DFT results

1. amorphous InGaZnO4 of low density (5.24 g/cm³), O atom (bonded to 4 In; to 2 In and 1 Ga without the defect; 2.11 Å from the defect) at an O vacancy holding one H (charge -1; as H on metal; the missing O was bonded to 2 In and 1 Ga; nearest metals In at 1.6 Å, In at 2.0 Å, In at 2.9 Å, In at 3.5 Å and Ga at 3.5 Å): r2SCAN meta-GGA (remark: not checked against measurements; a learned potential made the glass; metals trap two of the electrons, and in HSE06 such forms are almost never as stable as charge +1; without the cell's charged background, about 0.2 eV higher per unit of positive charge; with the core hole its sign may differ) O 1s binding energy shift in the initial-state approximation, relative to the O mean in the pristine film -0.08 eV, initial-state oxygen 1s core-electron binding energy minus that of the same atom without the defect -0.15 eV